Computed values

## TaW (space group P1̄), molybdenum dopant on a tantalum site (site 3 of 4), 1/16 substitution
PBEsol results
density of states N(E) averaged over approximately E_F ± 0.4 eV: 0.648 states/eV per atom

## Ca₃Ta₃WN₈ (space group R3̄m), carbon dopant on a nitrogen site (6-fold site), 1/16 substitution
HSE06 results
density of states N(E) averaged over approximately E_F ± 0.4 eV: 0.282 states/eV per atom

## NbRh5Si (space group P4/mmm), Fe substituting for Rh (11-fold site), 1 in 20
r²SCAN results
density of states N(E) averaged over approximately E_F ± 0.4 eV: 0.656 states/eV per atom
spin polarisation in the vicinity of the Fermi level: 0.47 %
cell spin magnetic moment: 3.289 μB
largest atomic spin magnetic moment: 3.088 μB

## Mg₂PdIn (space group P4/mmm)
HSE12s results
density of states N(E) averaged over approximately E_F ± 0.4 eV: 0.265 states/eV per atom

## rock-salt GaTe (space group Fm-3m), I substituting for Te, 1 in 16
HSE12s results
density of states N(E) averaged over approximately E_F ± 0.4 eV: 0.365 states/eV per atom

## Au₂Zn₂In (space group P4/mbm), neutral gold-on-indium antisite defect, calculated in a cell of 30 atoms
LDA results
density of states N(E) averaged over approximately E_F ± 0.4 eV: 0.283 states/eV per atom

## Sr₇In₃O₂ (space group P2/m), bismuth dopant on an indium site (next to 2 In and 10 Sr), 1/6 substitution
PBEsol results
density of states N(E) averaged over approximately E_F ± 0.4 eV: 0.438 states/eV per atom

## Pd₃PtSn₈ (space group Pm3̄m)
LAK results
remark: doubtful
density of states N(E) averaged over approximately E_F ± 0.4 eV: 0.383 states/eV per atom

## Pd₂Pt₃Te (space group C2/m)
r²SCAN results
remark: doubtful: the average over energy may be far from the value at the Fermi level itself, and can even change the other way
density of states N(E) averaged over approximately E_F ± 0.4 eV: 0.688 states/eV per atom

## Ca₂Ni₄InSb₃ (space group C222)
AM05 results
density of states N(E) averaged over approximately E_F ± 0.4 eV: 0.573 states/eV per atom

## Ba₂GeBi₅ (space group I4mm), neutral germanium-on-bismuth antisite defect (5-fold site), calculated in a cell of 32 atoms
PBEsol results
density of states N(E) averaged over approximately E_F ± 0.4 eV: 0.516 states/eV per atom

## Y2Pt (space group Pnma)
AM05 results
density of states N(E) averaged over approximately E_F ± 0.4 eV: 0.948 states/eV per atom

## SrCaCu2P2 (space group P-3m1), neutral Ca-on-Cu antisite, 24-atom cell
r²SCAN results
density of states N(E) averaged over approximately E_F ± 0.4 eV: 0.302 states/eV per atom

## MnFe₂Si (space group Fm3̄m)
WC results
density of states N(E) averaged over approximately E_F ± 0.4 eV: 0.807 states/eV per atom
spin polarisation in the vicinity of the Fermi level: 85.24 %
largest atomic spin magnetic moment: 2.346 μB

## Y3Rh3In2 (space group P63/mcm), Sn substituting for In, 1 in 8
BEEF-vdW results
density of states N(E) averaged over approximately E_F ± 0.4 eV: 0.666 states/eV per atom

## hexagonal close-packed aluminum, substitutional lead atom, 1/48 substitution
AM05 results
density of states N(E) averaged over approximately E_F ± 0.4 eV: 0.447 states/eV per atom

## Co₅NiSe₈ (space group I4̄m2), neutral selenium vacancy defect (next to 4 Co), calculated in a cell of 28 atoms
N12 results
density of states N(E) averaged over approximately E_F ± 0.4 eV: 0.696 states/eV per atom
spin polarisation in the vicinity of the Fermi level: -9.90 %
cell spin magnetic moment: 2.879 μB
largest atomic spin magnetic moment: 1.428 μB

## MgPd₅Ga₂ (space group I4/mmm)
r²SCAN+SOC results
density of states N(E) averaged over approximately E_F ± 0.4 eV: 0.253 states/eV per atom

## Pt2BiTe3 (space group P-3m1), Sn substituting for Bi, 1 in 6
HSE06 results
density of states N(E) averaged over approximately E_F ± 0.4 eV: 0.322 states/eV per atom

## MgHf₃N (space group Cmcm)
r²SCAN+SOC results
density of states N(E) averaged over approximately E_F ± 0.4 eV: 0.556 states/eV per atom

## Sr₂AuIn₃ (space group Cm), neutral gold vacancy defect, calculated in a cell of 24 atoms
HSE06 results
density of states N(E) averaged over approximately E_F ± 0.4 eV: 0.390 states/eV per atom

## W₃ReS₂Se₆ (space group Pm), tantalum dopant on a tungsten site (site 2 of 3), 1/6 substitution
r²SCAN results
density of states N(E) averaged over approximately E_F ± 0.4 eV: 0.265 states/eV per atom

## InB₂P₂As (space group P3m1)
optB88-vdW results
density of states N(E) averaged over approximately E_F ± 0.4 eV: 0.151 states/eV per atom

## Ru₂CuAl₃ (space group P4/mmm)
r²SCAN results
remark: doubtful: the average over energy may be far from the value at the Fermi level itself, and can even change the other way
density of states N(E) averaged over approximately E_F ± 0.4 eV: 0.355 states/eV per atom